formula & space group & case & theory & result \\
\hline
ordered SnS₁.₅Se₀.₅ & Ima2, orthorhombic & -1% equibiaxial strain in (001) & r2SCAN & energy relative to the unstrained cell 1.490 meV/atom; mean in-plane stress, positive in tension -0.982 GPa \\
B2 TiCo & Pm3̄m, cubic & [001]–[110] shear strain: +6.75% & PET-OMat-S (machine-learned potential) & energy relative to the unstrained cell 12.47 meV/atom; shear stress 4.413 GPa \\